{"formula": "lithium cadmium gallium fluoride LiCdGaF6", "sg": "P-31c", "xc": "DFT (r2SCAN)", "energy of formation [eV per atom]": -2.85}
{"formula": "RbLi2MnCl6", "sg": "P1", "xc": "r²SCAN+U+rVV10", "energy above hull [meV/atom]": 79, "density [g/cm³]": 2.58}
{"formula": "scandium chromium copper carbide Sc2Cr4Cu3C3", "sg": "C2/c", "xc": "DFT (r2SCAN)", "nearest neighbours (Cr–C) [Å]": 1.93, "nearest neighbours (Sc–C) [Å]": 2.28, "nearest neighbours (Cu–Cu) [Å]": 2.55}
{"formula": "Sr6MgZn5 intermetallic", "sg": "Cmmm", "xc": "DFT (r2SCAN)", "volume [Å³ per atom]": 30.4}
{"formula": "Hf7B6C3", "sg": "Cmmm", "xc": "DFT (r2SCAN)", "electrons per atom (filled shells, Hf 5d)": 2.9, "electrons per atom (filled shells, B 2p)": 2.5, "electrons per atom (filled shells, C 2p)": 3.4, "band centre from the Fermi level (filled shells, C 2p) [eV]": -3.27}
{"formula": "Fr2RbYCl6", "sg": "Fm-3m", "xc": "r²SCAN+rVV10", "highest NQR line (Cl) [MHz]": 1.92}
{"formula": "Ba2AgGa3Al4", "sg": "P-4m2", "xc": "DFT (r2SCAN)", "unscreened plasma energy of free electrons [eV]": 3.67, "least unscreened plasma energy over polarisations [eV]": 2.32, "lowest plasmon [eV]": 11.84, "sunlight absorbed by an opaque piece [%]": 41, "daylight through a 10 nm film [%]": 17, "width of hyperbolic range [eV]": 0.00}
{"formula": "SrYAuTeSe2", "sg": "Cmcm", "xc": "r²SCAN with spin–orbit coupling", "valence spin splitting [meV]": 0.00, "valence spin splitting coefficient α [eV Å]": 0.00, "conduction spin splitting [meV]": 0.00, "conduction spin splitting coefficient α [eV Å]": 0.00}
{"formula": "ordered Cs0.5K1.5CuP", "sg": "Pm", "xc": "r²SCAN+rVV10", "energy above hull [meV/atom]": 17, "cohesive energy [eV/atom]": 2.78, "density [g/cm³]": 3.35}
{"formula": "CdSeO4·H2O", "sg": "P21/c", "xc": "r²SCAN with spin–orbit coupling", "valence spin splitting [meV]": 0.00, "valence spin splitting coefficient α [eV Å]": 0.00, "conduction spin splitting [meV]": 0.00, "conduction spin splitting coefficient α [eV Å]": 0.00}
{"formula": "Ba3Sr2Ca intermetallic", "sg": "Cmmm", "xc": "DFT (r2SCAN)", "mean Bader charge (Ba) [e]": 0.31, "mean Bader charge (Sr) [e]": -0.04, "mean Bader charge (Ca) [e]": -0.86}
{"formula": "lithium cerium iodide Li2CeI8", "sg": "C2/m", "xc": "r²SCAN+rVV10", "calculated least direct gap [eV]": 0.73, "calculated band gap with spin-orbit coupling [eV]": 0.62}
{"formula": "Ti2WAu intermetallic", "sg": "P4/mmm", "xc": "DFT (r2SCAN)", "states at Fermi level with spin-orbit coupling [per eV per atom]": 0.73}
{"formula": "Ta3V3Rh2", "sg": "R32", "xc": "DFT (r2SCAN)", "nearest neighbours (Ta–V) [Å]": 2.48, "nearest neighbours (V–Rh) [Å]": 2.75}
{"formula": "Y(HF)(BF4)2F", "sg": "P2_1/m", "xc": "r²SCAN with spin–orbit coupling", "valence spin splitting [meV]": 0.00, "valence spin splitting coefficient α [eV Å]": 0.00, "conduction spin splitting [meV]": 0.00, "conduction spin splitting coefficient α [eV Å]": 0.00}
{"formula": "C2H5KN3O4PS", "sg": "P-1", "xc": "hybrid DFT (HSE06)", "calculated band gap [eV]": 5.16}